Computed values

A 2D sheet of MnGeCl4 (No. 12) (1 layer) was studied in rVV10, where its largest spin moment on one atom equals 4.485 μB.
the BaSrCrO4(010) surface (No. 11) (8.7 Å film) was studied in r²SCAN, where its largest spin moment on one atom equals 1.570 μB.
the LiBa2RuO6(110) surface (No. 225) (5.6 Å film) was studied in HISS, where its largest spin moment on one atom equals 0.556 μB.
The (100) surface of SrFe2NAs (Cmcm) (5.8 Å film) was studied in HSE12s, where its largest spin moment on one atom equals 3.137 μB.
A cadmium-on-germanium substitution (site 2 of 3) in calcium metagermanate wollastonite (1 in 6) was studied in r²SCAN (remark: doubtful: two programs disagree under PBEsol), where its largest spin moment on one atom equals 0.830 μB.
Within LDA, LaCrF6 (Fm-3m) is found to have a largest spin moment on one atom of 2.941 μB.
A niobium-on-silicon substitution in Si2CN4 (No. 7) (1 in 8) was studied in r²SCAN (remark: doubtful), where its largest spin moment on one atom equals 0.499 μB.
Within PBEsol+U+SOC, a 2D sheet of MnPt2Se6 (No. 12) (1 layer) is found to have a largest spin moment on one atom of 3.839 μB and a largest orbital moment on one atom, in size of 0.015 μB.
Within r²SCAN, the Zr2VN2(100) surface (No. 12) (9.0 Å film) (remark: doubtful: differences from other cells or methods may come from unequal k-meshes, smearings or other settings) is found to have a largest spin moment on one atom of 1.839 μB.
Within HSEsol, Ni5Si (No. 65) is found to have a largest spin moment on one atom of 0.793 μB.
Within r²SCAN, a germanium-on-copper substitution in delafossite YCuO2 (No. 166) (1 in 7) (remark: doubtful: the result may have an error that comes from the set-up or the analysis) is found to have a largest spin moment on one atom of 0.117 μB.
kieserite-type H2MnSeO5 was studied in LDA (remark: not the ground state), where its largest spin moment on one atom equals 4.768 μB.
the EuAgSeF(100) surface (No. 129) (10.2 Å film) was studied in HSE, where its largest spin moment on one atom equals 6.861 μB.
As measured, RbMnCl3 (phase not stated) has an ordered moment of 3.9 μB (for Mn, 4.2 K, from (100)+(003)+(101) magnetic lines, neutron diffraction). Within TASK, RbMnCl3 (Pm-3m) is found to have a largest spin moment on one atom of 4.570 μB.
Within r²SCAN, Hf substituting for La (7-fold site) in La2SiO5 (P21/c) (1 in 8) (remark: doubtful: the result may have an error that comes from the set-up or the analysis) is found to have a largest spin moment on one atom of 0.093 μB.
Within HSE, a rhenium-on-osmium substitution in Y4OsBr4 (No. 15) (1 in 4) is found to have a largest spin moment on one atom of 0.079 μB.